Computed values

Formula; Space group; System; Functional; Remark; Result
barium silicide (BaSi2); P4_332; +1.2% biaxial strain in the (001) plane; SG4; -; "energy relative to the unstrained structure 1.976 meV/atom; average of the two in-plane principal stresses (tension taken as positive) 1.113 GPa"
iron cobalt silicide (FeCoSi); P3m1; +2% biaxial strain in the (11-20) plane; PET-OMat-S (machine-learned potential); -; "energy relative to the unstrained structure 8.939 meV/atom; average of the two in-plane principal stresses (tension taken as positive) 6.268 GPa"
zirconium nickel silicide (ZrNi2Si2); I4/mmm; +2% biaxial strain in the (100) plane, other dimensions held; MACE-MPA-0 (machine-learned potential); -; "energy relative to the unstrained structure 11.86 meV/atom; average of the two in-plane principal stresses (tension taken as positive) 6.536 GPa"
In2AlN2As; P3m1; +1% biaxial strain in the (0001) plane; GAM; doubtful; energy relative to the unstrained structure 1.538 meV/atom
intermetallic InSnBi; Pnma; +1.5% biaxial strain in the (010) plane, other dimensions held; MACE-MPA-0 (machine-learned potential); -; "energy relative to the unstrained structure 3.217 meV/atom; average of the two in-plane principal stresses (tension taken as positive) 1.099 GPa"
TiCoPtAl; Pmma; +1.5% uniaxial strain along [010]; EAM (force field); -; "energy relative to the unstrained structure 0.850 meV/atom; uniaxial stress (tension positive) 1.272 GPa"
yttrium scandium indium nitride (Y6ScInN8); P2/m; -0.5% biaxial strain in the (100) plane; r2SCAN; -; "energy relative to the unstrained structure 0.882 meV/atom; average of the two in-plane principal stresses (tension taken as positive) -1.837 GPa"
D022 VPt3; I4/mmm; -1.5% biaxial strain in the (100) plane; MEAM (force field); -; "energy relative to the unstrained structure 7.593 meV/atom; average of the two in-plane principal stresses (tension taken as positive) -5.774 GPa"
Pt2Pd5; C2/m; +2% biaxial strain in the (001) plane, other dimensions held; EAM (force field); -; "energy relative to the unstrained structure 17.08 meV/atom; average of the two in-plane principal stresses (tension taken as positive) 8.462 GPa"
CsCl-type FeAl; -; +3% shear strain between [001] and [110]; MACE-MPA-0 (machine-learned potential); -; "energy relative to the unstrained structure 4.653 meV/atom; tangential stress 4.265 GPa"
strontium platinum silver antimonide (Sr2Pt4AgSb3); P-4m2; -1.5% uniaxial strain along [001]; r2SCAN; -; "energy relative to the unstrained structure 0.822 meV/atom; uniaxial stress (tension positive) -0.940 GPa"
AgInTeS; I2_12_12_1; +2% uniaxial strain along [100]; PET-MAD-S 1.6+D3(BJ) (machine-learned potential); -; "energy relative to the unstrained structure 0.614 meV/atom; uniaxial stress (tension positive) 0.360 GPa"
zinc blende HgSe; F-43m; +2.4% shear strain between [110] and [001]; LDA; -; "energy relative to the unstrained structure 1.127 meV/atom; tangential stress 0.541 GPa"
C2H6N10O2; P-1; -2% biaxial strain in the (001) plane; r2SCAN+D4; -; "energy relative to the unstrained structure 1.547 meV/atom; average of the two in-plane principal stresses (tension taken as positive) -1.518 GPa"
intermetallic Fe2CoMn3; P2/m; -1.5% biaxial strain in the (010) plane; CHGNet 0.3.0 (machine-learned potential); -; "energy relative to the unstrained structure 4.180 meV/atom; average of the two in-plane principal stresses (tension taken as positive) -4.105 GPa"
silver zinc niobium oxide (AgZnNbO4); I-4; +0.75% biaxial strain in the (001) plane; SG4; -; "energy relative to the unstrained structure 0.106 meV/atom; average of the two in-plane principal stresses (tension taken as positive) 0.238 GPa"